{"compound": "Y3Ba4H17", "space_group": "R-3", "method": "r²SCAN", "density [g cm⁻³]": 4.08, "decomposition energy (negative if stable) [meV atom⁻¹]": 9, "cohesion energy [eV per atom]": 3.18}
{"compound": "Ga8Mg3As10", "space_group": "P3m1", "method": "r²SCAN", "density [g cm⁻³]": 4.74, "cohesion energy [eV per atom]": 3.18}
{"compound": "LaBN2", "space_group": "P-1", "method": "r²SCAN", "density [g cm⁻³]": 5.78, "decomposition energy (negative if stable) [meV atom⁻¹]": -12, "cohesion energy [eV per atom]": 6.49}
{"compound": "Y2LiSbO6", "space_group": "R3", "method": "r²SCAN", "density [g cm⁻³]": 5.23, "decomposition energy (negative if stable) [meV atom⁻¹]": 117, "cohesion energy [eV per atom]": 5.74}
{"compound": "Sn3Zn2CdN6", "space_group": "P2_1", "method": "r²SCAN+rVV10", "density [g cm⁻³]": 6.75, "decomposition energy (negative if stable) [meV atom⁻¹]": 38, "cohesion energy [eV per atom]": 3.70}
{"compound": "beta-W-type InNb3", "method": "r²SCAN", "density [g cm⁻³]": 8.75, "decomposition energy (negative if stable) [meV atom⁻¹]": 33, "cohesion energy [eV per atom]": 5.48, "total DOS at the Fermi energy [per eV per atom]": 1.62}
{"compound": "TiO7N2", "space_group": "I2_12_12_1", "method": "r²SCAN+U+rVV10", "density [g cm⁻³]": 2.50, "decomposition energy (negative if stable) [meV atom⁻¹]": 92}
{"compound": "Y2Si3O3N4", "space_group": "P21", "method": "r²SCAN", "density [g cm⁻³]": 4.28, "decomposition energy (negative if stable) [meV atom⁻¹]": 1, "cohesion energy [eV per atom]": 6.52}
{"compound": "Ba2Si3O8", "space_group": "P2_1/c", "method": "r²SCAN", "density [g cm⁻³]": 3.93, "decomposition energy (negative if stable) [meV atom⁻¹]": 12, "cohesion energy [eV per atom]": 6.33, "measured": "density 3.93 g/cm³"}
{"compound": "Ac2O2S", "space_group": "P-3m1", "method": "r²SCAN", "density [g cm⁻³]": 7.77, "decomposition energy (negative if stable) [meV atom⁻¹]": -117, "cohesion energy [eV per atom]": 6.55}
{"compound": "Hf4CN2", "space_group": "C2/m", "method": "r²SCAN", "density [g cm⁻³]": 13.19, "decomposition energy (negative if stable) [meV atom⁻¹]": 102, "cohesion energy [eV per atom]": 7.47, "total DOS at the Fermi energy [per eV per atom]": 0.25}
{"compound": "Pd5Pb3", "space_group": "C2/c", "method": "revTPSS", "density [g cm⁻³]": 13.01, "total DOS at the Fermi energy [per eV per atom]": 0.58}